Computed values

SiH(CH₃)₃ on O-precovered Ru(0001) (9.8 O/nm²), 1.02 nm² of surface per periodic cell; rev-vdW-DF2 (remark: this method missed its lab check on clean surfaces); E_ads (negative if bound) -1.37 eV
H₂ on Ir(111) with 7.8 preadsorbed CO per nm², 1.03 nm² of surface per periodic cell; r2SCAN+rVV10//rev-vdW-DF2 (remark: the same calculation in rev-vdW-DF2 missed its lab check on clean surfaces); E_ads (negative if bound) -0.03 eV; change in adsorption energy relative to the clean surface (positive = weaker binding) 0.02 eV
O₂ on acac-precovered Rh(211) (1.7 acac/nm²), 1.78 nm² cell, acac: acetylacetonate; RPBE//rev-vdW-DF2 (remark: the same calculation in rev-vdW-DF2 missed its lab check on clean surfaces; an adsorbed state may be short-lived); E_ads (negative if bound) -1.64 eV